Simulation summary

Calculations on Li5SbO5 [C2/m] with DFT-r2SCAN yield a max. polar LO freq. of 817 cm^-1.
Calculations on rhombohedral Ba₄NiO₆ (barium nickel oxide) [#167] with r²SCAN+U yield a max. polar LO freq. of 505 cm^-1.
Calculations on monoclinic Sr₂Cu₂ZrS₅ (strontium copper zirconium sulfide) [#12] with DFT-r2SCAN yield a max. polar LO freq. of 339 cm^-1.
With r²SCAN and r²SCAN+rVV10, we obtain for hexagonal dipotassium disulfide [#189] a max. polar LO freq. of 229 cm^-1.
With r²SCAN+U and HSE06, we obtain for orthorhombic Mg₁₄ZnNiO₁₆ (magnesium zinc nickel oxide) [#47] a max. polar LO freq. of 709 cm^-1.
Calculations on ilmenite-type ZnSiO3 [R-3] with DFT-r2SCAN yield a max. polar LO freq. of 918 cm^-1.
Calculations on Ag3PSe4 [P-43n] with DFT-r2SCAN (remark: has imaginary modes) yield a max. polar LO freq. of 397 cm^-1.
With DFT-r2SCAN, we obtain for wurtzite GaAs [P63mc] a max. polar LO freq. of 287 cm^-1. In experiments on GaAs (zincblende, F-43m), the zone-centre LO phonon is 35.4 meV.